Simulation summary

Within BEEF-vdW, Ba5Ag (P4/mmm) (remark: doubtful: it includes the strain energy of another functional's geometry) is found to have an E_f of -0.08 eV/atom.
GaPdRh (#107) was studied in DFT (r2SCAN), where its E_f equals -0.49 eV/atom.
Neutral strontium on the calcium site (Sr_Ca) (site 3 of 3) in Ag6Ca5Sr (#10) (24-atom supercell, elemental reference states) was studied in optB88-vdW (remark: doubtful: it includes the strain energy of another functional's geometry), where its formation energy equals 0.20 eV.
W3MoTe8 (#6) was studied in rVV10, where its atomic volume equals 27.0 Å³ per atom.
Within DFT (r2SCAN), Co3IrAl4 (Pmmm) is found to have an E_f of -0.65 eV/atom.
Within DFT (r2SCAN), the Fr2PoCl4Br2(100) surface (#139) (7.7 Å thin film) is found to have an E_vac − E_CBM of 3.56 eV.
Within r2SCAN+D3(BJ), a neutral mercury-site vacancy (V_Hg) (next to 4 S) in Hg2Cd3S4Te (#44) (30-atom supercell, elemental reference states) is found to have a formation energy of 2.77 eV.
Within DFT (PBEsol), the CeMg(110) surface (#221) (8.0 Å thin film) (remark: doubtful) is found to have a net magnetization of 0.56 μ_B/atom.
A (10-10) slab of GaCo3Mg2 (film thickness ~8 Å, plane indexed on the ordered lattice) was studied in DFT (r2SCAN), where its net magnetization equals 0.77 μ_B/atom.
The (11-20) surface of MgHg3Te4 (R3m) (4.6 Å film) was studied in PBEsol+D3(BJ), where its E_vac − E_CBM equals 3.30 eV.
Substitutional rhenium on the germanium site (Re_Ge) in pyrite-type GeN2 (substitution level 1/8) was studied in DD-PBE0 (remark: doubtful), where its calculated max. energy gap near E_F equals 1.129 eV.
Substitutional gallium on the lead site (Ga_Pb) (site 2 of 2) in Pb6Se5 (#12) (substitution level 1/18) was studied in DFT (PBEsol), where its DOS near E_F (about ±0.4 eV) equals 0.239 states/eV per atom.
Within DFT (PBEsol), an atomically thin sheet of NbMoVS6 is found to have a DOS near E_F (about ±0.4 eV) of 0.441 states/eV per atom.
A neutral hafnium-site vacancy (V_Hf) in NiPt2HfSi4 (#6) (periodic cell with 32 atoms) was studied in DFT (LDA), where its DOS near E_F (about ±0.4 eV) equals 0.357 states/eV per atom.
Within hybrid DFT (HSE06), the TiLiCsF6(11-20) surface (#149) (10.6 Å thin film) is found to have a calculated direct band gap of 4.548 eV.
Within DFT (PBEsol), substitutional niobium on the zinc site (Nb_Zn) in zinc telluride (ZnTe) (#216) (substitution level 1/16) is found to have a calculated energy gap between occupied and unoccupied states of 0.000 eV.